Calculated properties

crystal  case  theory  remark  quadrupole coupling C_Q of ¹⁷O [MHz]  field-gradient asymmetry η
am-InGaZnO$_{4}$  O atom (bonded to 1 In, 1 Ga and 2 Zn; 3.17 Å from the defect) at an O vacancy (charge +2; the missing O was bonded to 2 In, 1 Ga and 1 Zn; nearest metals Zn at 2.5 Å, In at 2.5 Å, Ga at 2.7 Å, In at 2.8 Å and Zn at 3.1 Å)  r2SCAN  such values missed their lab check; a learned potential made the glass  3.34  0.28